G0W0@r2SCAN + r2SCAN relaxation energies gives a P interstitial (P(i)) in 4H-SiC [P6_3mc, no. 186] (remark: a lower state may be missing; the host's gap may be too narrow; not converged with the cell's size; not checked against measurements) a (+/−) level relative to the valence band maximum of 2.38 eV.